With r2SCAN ΔSCF on r2SCAN+rVV10 geometries, we obtain for a Sb atom (in C6H18BiClSbSi2; bonded to 2 Si and Bi) of the adsorbed product of the step O-BiCl2* + Sb(SiMe3)3 → O-BiCl(Sb(SiMe3)2)* + SiMe3Cl (earlier: BiCl3 binds at O-H and loses Cl as HCl) on hydroxylated α-cristobalite SiO₂(101) (single silanols, 4.9 OH/nm²) (coverage 0.61 per nm²) (remark: not checked against measurements; the product may have lower forms; less sure, as electrons probably drifted into a level that the hole pulls down) a core-level Sb 3d5/2 binding-energy shift (relative to Sb bonded to 3 Si in gaseous Sb(SiMe3)3) of 0.19 eV and a final-state (screening) part of the Sb 3d5/2 shift (relative to Sb bonded to 3 Si in gaseous Sb(SiMe3)3) of -0.81 eV.